DFT results

amorphous Ga-Zn mixed oxide with a molar Ga-to-Zn ratio of 5:1, O atom (bonded to 2 Ga and 1 Zn; 3.47 Å from the defect) at interstitial H (charge +1; as a hydroxyl; nearest metals Ga at 2.4 Å, Ga at 2.4 Å, Ga at 2.6 Å, Zn at 2.7 Å and Zn at 3.1 Å) by r²SCAN (remark: not checked against measurements; a learned potential made the glass; without the cell's charged background, about 0.2 eV higher per unit of positive charge; with the core hole its sign may differ) => O 1s binding energy shift without final-state effects, relative to the O average in the defect-free film 0.40 eV, change in the atom's initial-state O 1s binding energy on introducing the defect -0.07 eV
amorphous 1:2:1 indium-gallium-zinc oxide, In atom (with a share of the trapped electrons; neighbours O at 2.07, 2.14 and 2.18 Å; nearest metal In at 2.84 Å; 3.03 Å from the defect) at interstitial H (charge -1; as a hydroxyl; nearest metals Ga at 2.3 Å, Ga at 2.3 Å, Zn at 2.8 Å, Zn at 3.0 Å and In at 3.0 Å) by r²SCAN (remark: such values missed their lab check, which had only other elements; a learned potential made the glass; metals trap two of the electrons, and in HSE06 such forms are almost never as stable as charge +1; includes a lasting rearrangement of the glass) => C_Q(¹¹⁵In) -336 MHz, η (EFG) 0.28
free-standing ZrO2 slab (parent phase: polar orthorhombic Pca21, orientation: (001), cation layers: 6), polar axis ∥ c, per 1×2 cell of 53 Å²: 2 OH⁻ on the positive face, 2 H⁺ on the negative face, 2 Dy-for-Zr substitutions, 1 O vacancy, with Dy in the surface cation layer at the positive end of the polarization by PBEsol on r2SCAN+rVV10 geometries (remark: not checked against measurements; includes a lasting rearrangement of the host) => energy of solution per Dy ion, bixbyite Dy2O3 taken up, monoclinic ZrO2 given off -0.216 eV per Dy
diamond-cubic Ge (Fd-3m), C on Ge's site next to P on Ge's site, net spin 1 μB at charge 0 and 0 μB at charge -1 by HSE06 (remark: the pair isn't bound at some charges; such barriers missed their lab check, and real ones can be far lower) => Marcus barrier for electron capture in charge state 0 0.01 eV, Marcus activation energy for hole capture by the defect in charge state -1 0.38 eV
paired La_Zr and V_O at the 180° DW on (010) in o-ZrO2 (Pca2_1), wall without tetragonal-mode reversal or polar-layer shift, moving with O kept inside its metal tetrahedron, one q = +1 complex per 54 Å² of wall, located at (0, 0, 0) and (0.25, -0.25, -0.25) in the non-polar parent cell, 3-fold O site by LDA on r2SCAN+rVV10 geometries (remark: not checked against measurements; may be far too low, as this method favours a form midway through the step) => pristine-wall migration barrier for the same area of wall 0.174 eV
amorphous In-Ga mixed oxide with a molar In-to-Ga ratio of 1:5, Ga atom (bonded to 4 O; 2.62 Å from the defect) at an O vacancy holding two H (charge 0; as two H on metals; the missing O was bonded to 3 Ga; nearest metals Ga at 1.9 Å, Ga at 2.0 Å, Ga at 2.1 Å, Ga at 3.7 Å and Ga at 3.9 Å) by HSE06 on r2SCAN geometries (remark: such values missed their lab check; a learned potential made the glass) => ⁷¹Ga C_Q 23.8 MHz
V_O near the a-SiO2/β-Ga2O3(-201) interface, 2.9 Å into the β-Ga2O3 from interface 1, total charge +1, reaction: H in the O vacancy → the vacancy + H on a nearby anion by r2SCAN + transition-state theory with a kT/h prefactor (remark: one path at one site in one model; not checked against measurements) => log10 of the ZPE-corrected forward rate constant in s⁻¹ at 125 °C -14.2, log10 of the ZPE-corrected forward rate constant in s⁻¹ at 400 °C -2.9, zero-point-corrected log10 of the reverse reaction rate in s⁻¹ at 125 °C -2.9, zero-point-corrected log10 of the reverse reaction rate in s⁻¹ at 400 °C 3.8
short-circuited TiN(111)/Al0.67Sc0.33N(0001)/TiN(111) capacitor with a wurtzite film and Ti-terminated electrodes, 8 cation planes thick, ordered alloy with zigzag chains of the rarer cation, rock-salt TiN strained to fit the film, abrupt single-domain model, with Sc in place of all the outermost cations at its top interface, polarized away from the top interface, at the interface that the polarization points away from by r2SCAN+rVV10 (remark: not checked against measurements; the electrode is strained by up to 5.6%; the film reconstructed here) => interface distance d from the film's terminal cations to the electrode's first atomic layer 2.62 Å, buckling of the first electrode layer 0.01 Å, total Bader charge in the interface-side half of the electrode slab 7.98 e/nm², mean Bader charge q_Bader of the film's outermost N -1.85 e, greatest out-of-plane protrusion of the film's N atoms past its interfacial cation layer 1.18 Å